DFT results

Formula; Case; Theory; Remark; Result
neutral K atom interacting with a neutral Hf atom in vacuum; lowest state found, referenced to the free atoms; scalar-relativistic PBE0; "not checked against measurements; lacks spin-orbit coupling, which matters here"; "pair interaction energy at an interatomic distance of 1 Å 143.9 eV; pair interaction energy at an interatomic distance of 1.1 Å 95.00 eV; pair interaction energy at an interatomic distance of 1.2 Å 63.96 eV; pair interaction energy at an interatomic distance of 1.3 Å 43.80 eV; pair interaction energy at an interatomic distance of 1.4 Å 30.32 eV; pair interaction energy at an interatomic distance of 1.5 Å 20.94 eV"
neutral Zr atom interacting with a neutral Nb atom in vacuum; lowest state found, referenced to the free atoms; scalar-relativistic r²SCAN; not checked against measurements; "pair interaction energy at an interatomic distance of 0.7 Å 804.8 eV; pair interaction energy at an interatomic distance of 0.8 Å 498.1 eV; pair interaction energy at an interatomic distance of 0.9 Å 308.0 eV"
an isolated pair of neutral Si and Ti atoms; lowest electronic state found, relative to the separate atoms; scalar-relativistic ωB97M-V; not checked against measurements; "pair interaction energy at an interatomic distance of 1 Å 70.64 eV; pair interaction energy at an interatomic distance of 1.1 Å 43.91 eV; pair interaction energy at an interatomic distance of 1.2 Å 27.50 eV; pair interaction energy at an interatomic distance of 1.3 Å 17.45 eV; pair interaction energy at an interatomic distance of 1.4 Å 11.00 eV; pair interaction energy at an interatomic distance of 1.5 Å 6.523 eV"
neutral C atom interacting with a neutral Os atom in vacuum; lowest state found, referenced to the free atoms; scalar-relativistic r²SCAN; "not checked against measurements; lacks spin-orbit coupling, which matters here"; "pair interaction energy at an interatomic distance of 1.4 Å -4.039 eV; pair interaction energy at an interatomic distance of 1.5 Å -5.962 eV"
neutral Ti atom interacting with a neutral Rb atom in vacuum; lowest state found, referenced to the free atoms; scalar-relativistic PBE0; not checked against measurements; "pair interaction energy at an interatomic distance of 0.6 Å 811.8 eV; pair interaction energy at an interatomic distance of 0.7 Å 501.5 eV; pair interaction energy at an interatomic distance of 0.8 Å 317.2 eV; pair interaction energy at an interatomic distance of 0.9 Å 202.0 eV; pair interaction energy at an interatomic distance of 1 Å 131.8 eV; pair interaction energy at an interatomic distance of 1.1 Å 87.81 eV"
an isolated pair of neutral K and Fe atoms; lowest electronic state found, relative to the separate atoms; scalar-relativistic Hartree-Fock; not checked against measurements; "pair interaction energy at an interatomic distance of 0.5 Å 957.1 eV; pair interaction energy at an interatomic distance of 0.6 Å 536.9 eV; pair interaction energy at an interatomic distance of 0.7 Å 295.6 eV; pair interaction energy at an interatomic distance of 0.8 Å 174.5 eV; pair interaction energy at an interatomic distance of 0.9 Å 111.4 eV; pair interaction energy at an interatomic distance of 1 Å 74.95 eV"
neutral C atom interacting with a neutral Se atom in vacuum; lowest state found, referenced to the free atoms; scalar-relativistic ωB97M-V; not checked against measurements; "pair interaction energy at an interatomic distance of 0.125 Å 9689.0 eV; pair interaction energy at an interatomic distance of 0.15 Å 6980.1 eV; pair interaction energy at an interatomic distance of 0.2 Å 3982.5 eV; pair interaction energy at an interatomic distance of 0.25 Å 2520.1 eV; pair interaction energy at an interatomic distance of 0.3 Å 1721.1 eV; pair interaction energy at an interatomic distance of 0.35 Å 1203.8 eV"
neutral Ag atom interacting with a neutral W atom in vacuum; lowest state found, referenced to the free atoms; scalar-relativistic LDA; "not checked against measurements; lacks spin-orbit coupling, which matters here"; "pair interaction energy at an interatomic distance of 1.8 Å 4.469 eV; pair interaction energy at an interatomic distance of 2 Å 0.140 eV; pair interaction energy at an interatomic distance of 2.2 Å -1.640 eV; pair interaction energy at an interatomic distance of 2.4 Å -2.244 eV"
neutral Ar atom interacting with a neutral Tl atom in vacuum; lowest state found, referenced to the free atoms; scalar-relativistic ωB97M-V; "not checked against measurements; lacks spin-orbit coupling, which matters here"; "pair interaction energy at an interatomic distance of 1 Å 173.0 eV; pair interaction energy at an interatomic distance of 1.1 Å 116.1 eV; pair interaction energy at an interatomic distance of 1.2 Å 79.41 eV; pair interaction energy at an interatomic distance of 1.3 Å 54.88 eV; pair interaction energy at an interatomic distance of 1.4 Å 38.19 eV; pair interaction energy at an interatomic distance of 1.5 Å 26.72 eV"
neutral Ta atom interacting with a neutral Bi atom in vacuum; lowest state found, referenced to the free atoms; scalar-relativistic ωB97M-V; not checked against measurements; "pair interaction energy at an interatomic distance of 0.45 Å 7969.5 eV; pair interaction energy at an interatomic distance of 0.5 Å 5539.7 eV; pair interaction energy at an interatomic distance of 0.6 Å 2859.0 eV; pair interaction energy at an interatomic distance of 0.7 Å 1593.1 eV; pair interaction energy at an interatomic distance of 0.8 Å 929.1 eV; pair interaction energy at an interatomic distance of 0.9 Å 563.0 eV"
neutral Y atom interacting with a neutral Lu atom in vacuum; lowest state found, referenced to the free atoms; scalar-relativistic ωB97M-V; not checked against measurements; "pair interaction energy at an interatomic distance of 2.4 Å 0.255 eV; pair interaction energy at an interatomic distance of 2.6 Å -0.364 eV"
neutral Tc atom interacting with a neutral Cs atom in vacuum; lowest state found, referenced to the free atoms; scalar-relativistic PBE0; not checked against measurements; "pair interaction energy at an interatomic distance of 0.8 Å 657.7 eV; pair interaction energy at an interatomic distance of 0.9 Å 418.7 eV; pair interaction energy at an interatomic distance of 1 Å 273.1 eV; pair interaction energy at an interatomic distance of 1.1 Å 178.3 eV; pair interaction energy at an interatomic distance of 1.2 Å 118.0 eV; pair interaction energy at an interatomic distance of 1.3 Å 77.77 eV"
neutral Ru atom interacting with a neutral Te atom in vacuum; lowest state found, referenced to the free atoms; scalar-relativistic MP2; "not checked against measurements; far from CCSD(T), as second order isn't enough"; pair interaction energy at an interatomic distance of 1.6 Å 15.02 eV
neutral O atom interacting with a neutral Y atom in vacuum; lowest state found, referenced to the free atoms; scalar-relativistic MP2; not checked against measurements; "pair interaction energy at an interatomic distance of 1.3 Å 1.786 eV; pair interaction energy at an interatomic distance of 1.4 Å -2.639 eV; pair interaction energy at an interatomic distance of 1.5 Å -5.386 eV"
neutral Ti atom interacting with a neutral Kr atom in vacuum; lowest state found, referenced to the free atoms; scalar-relativistic CCSD(T); not checked against measurements; "pair interaction energy at an interatomic distance of 0.4 Å 2671.6 eV; pair interaction energy at an interatomic distance of 0.45 Å 1876.7 eV; pair interaction energy at an interatomic distance of 0.5 Å 1361.9 eV; pair interaction energy at an interatomic distance of 0.6 Å 783.3 eV; pair interaction energy at an interatomic distance of 0.7 Å 487.4 eV; pair interaction energy at an interatomic distance of 0.8 Å 311.8 eV"
neutral B atom interacting with a neutral Xe atom in vacuum; lowest state found, referenced to the free atoms; scalar-relativistic CCSD(T); not checked against measurements; "pair interaction energy at an interatomic distance of 0.5 Å 618.2 eV; pair interaction energy at an interatomic distance of 0.6 Å 364.2 eV; pair interaction energy at an interatomic distance of 0.8 Å 146.5 eV; pair interaction energy at an interatomic distance of 0.9 Å 99.14 eV; pair interaction energy at an interatomic distance of 1 Å 68.21 eV; pair interaction energy at an interatomic distance of 1.1 Å 46.85 eV"